Simulation summary

Cd<sub>2</sub>HgSSe<sub>2</sub> in Cm, monoclinic by r2SCANh+SOC -> calculated band-gap energy 0.99 eV
Al<sub>4</sub>N<sub>3</sub>P in P-43m, cubic, at 4 gigapascals by revPBE0 (remark: doubtful) -> calculated band-gap energy 1.29 eV
Cd<sub>2</sub>SeTe in Pmm2, orthorhombic by ωB97X -> calculated band-gap energy 5.26 eV
B<sub>4</sub>Nb<sub>3</sub>W in Cm, monoclinic by DFT-r2SCAN -> calculated band-gap energy 0.00 eV
InPb in P4/mmm, tetragonal, lattice parameters set to InSn values by PBEsol+SOC -> calculated band-gap energy 0.00 eV; vs measured: unstrained InPb (phase not stated): band gap 0 eV (a metal, no gap)
Ag<sub>6</sub>As<sub>2</sub>O<sub>6</sub>SSe in R3, rhombohedral by r2SCAN+D3(BJ) -> calculated band-gap energy 0.88 eV
Al<sub>3</sub>As<sub>3</sub>InSb in P3m1, trigonal by DFT-r2SCAN -> calculated band-gap energy 0.81 eV
CoB in P63/mmc, on the lattice of PtB by DFT-HSE06 -> calculated band-gap energy 0.00 eV; vs measured: unstrained CoB (Pnma): band gap 0 eV (a metal, no gap)
Ga<sub>2</sub>Se<sub>3</sub>TeTl<sub>2</sub> in R3m, rhombohedral by HSE06+D3(BJ) -> calculated band-gap energy 0.48 eV
AuSiSr in P6<sub>3</sub>/mmc, hexagonal by r2SCAN+SOC -> calculated band-gap energy 0.00 eV
Ba2NF in R-3m, at 6 GPa by GW (G₀W₀@PBE) -> calculated band-gap energy 1.59 eV
CaCl<sub>4</sub>K<sub>2</sub> in C2/m, monoclinic by r2SCAN+D4 -> calculated band-gap energy 5.79 eV
MoP<sub>4</sub>Ta<sub>2</sub>W in Pmm2, orthorhombic by TM -> calculated band-gap energy 0.00 eV
Be<sub>2</sub>CdTe<sub>5</sub>Zn<sub>2</sub> in R3m, rhombohedral by DFT-HSE06 -> calculated band-gap energy 2.35 eV
Cs<sub>2</sub>I<sub>2</sub>ORb<sub>2</sub> in I4/mmm, tetragonal by DD-RSH-CAM -> calculated band-gap energy 4.14 eV
Ag<sub>2</sub>MgSSe<sub>3</sub>Si in Cm, monoclinic by M06-2X -> calculated band-gap energy 4.27 eV
CdMgTe<sub>4</sub>Zn<sub>2</sub> in P-42m, tetragonal by DFT-HSE06 -> calculated band-gap energy 2.14 eV
BiCdLi<sub>2</sub>MgSb in Pmm2, orthorhombic, strained +3.6% in shear between [001] and [100] by r2SCANh -> calculated band-gap energy 1.16 eV
KRb3Sr4Bi4 in I4mm, biaxially strained by +3.6% in the (001) plane, cell otherwise fixed by optB88-vdW -> calculated band-gap energy 0.52 eV
Ge<sub>7</sub>Pb<sub>4</sub>Sn in P3m1, trigonal by DFT-HSE06 -> calculated band-gap energy 0.00 eV
HgMg<sub>2</sub>S<sub>4</sub>Zn in P3m1, trigonal, at 2 gigapascals by HISS -> calculated band-gap energy 2.69 eV
BaO<sub>2</sub>Zn in Cmcm, orthorhombic, biaxially strained by -1.5% in the (001) plane by DFT-HSE06 -> calculated band-gap energy 4.05 eV
Cu<sub>4</sub>MnSe<sub>4</sub> in I-42m, tetragonal, at 16 gigapascals by PBEsol+DMFT -> calculated band-gap energy 0.00 eV
B<sub>3</sub>N<sub>2</sub>P in Imm2, orthorhombic by GLLB-SC -> calculated band-gap energy 1.27 eV
AlCaF<sub>6</sub> in Fm-3m, cubic by HSEsol -> calculated band-gap energy 0.00 eV
Pb<sub>2</sub>S<sub>5</sub>SeZr in P3m1, trigonal, lattice parameters set to ZrSn<sub>2</sub>S<sub>5</sub>Se values by vdW-DF3-opt2 -> calculated band-gap energy 0.00 eV
MgZn3S2Te2 in C2 by GLLB-SC -> calculated band-gap energy 2.79 eV
A-type O<sub>3</sub>Y<sub>2</sub>, uniaxially strained by +1.5% along [1-100] by M06-SX -> calculated band-gap energy 6.11 eV; vs measured: unstrained O3Y2 (Ia-3): band gap 5.6 eV (approximate)
Mg<sub>3</sub>O<sub>4</sub>Zn in R-3m, rhombohedral, uniaxially strained by -1% along [0001] by DFT-PBEsol -> calculated band-gap energy 3.36 eV
Mg4STe2Se in Pm, No. 6 by DFT-HSE06 -> calculated band-gap energy 2.44 eV
TiNi2Si2 in I4/mmm, at 10 GPa by DFT-r2SCAN -> calculated band-gap energy 0.00 eV
CaCu2Zn2 in I4/mmm by DFT (LDA) -> calculated band-gap energy 0.00 eV